compound; symmetry; system; functional; remark; result
gas-phase dissociative ionization e⁻ + BMe2(OH) → BMe2⁺ + OH + 2 e⁻; -; -; ωB97M-V//ωB97X-D3(BJ); not checked against measurements; thermochemical threshold at 0 K 12.29 eV
Si; -; B interstitial defect (B_i), energetically preferred configuration in each charge state; DD-r2SCAN; -; "lowest principal value of the defect elastic dipole, q = +1, Fermi energy at the valence-band maximum (expansion positive) -3.9 eV; middle eigenvalue of the elastic dipole tensor, charge state +1, EF at the valence band maximum (positive for lattice expansion) -1.2 eV; P1 in the +1 charge state for EF = Ev (elastic dipole principal values ordered P1 ≥ P2 ≥ P3, positive for dilatation of the crystal) -1.2 eV"
clean (10-10)-oriented GaN surface; -; "O atom (in CH3O; bonded to C, and to Ga of the surface) of reacted MeOH (split into CH3O (on Ga) and H (on N)), surface concentration Γ = 1.01 nm⁻²"; HSE06 ΔSCF on r2SCAN+rVV10 geometries; "its lab check passed, but had no case like this; other products may be lower"; O 1s core ionization energy (relative to the vacuum level of the surface with no adsorbate, calibrated using one experimental peak) 535.29 eV
tetragonal SrAuSi3; No. 107; at the r2SCAN equilibrium geometry; DFT-r2SCAN; -; "Sharvin conductance per unit area through the (001) plane 0.177 ×10¹⁵ S/m²; Sharvin conductance per unit area through the (100) plane 0.482 ×10¹⁵ S/m²; Sharvin conductance per unit area through the (110) plane 0.497 ×10¹⁵ S/m²; Sharvin conductance per unit area through the (101) plane 0.450 ×10¹⁵ S/m²; Sharvin conductance per unit area through the (111) plane 0.479 ×10¹⁵ S/m²"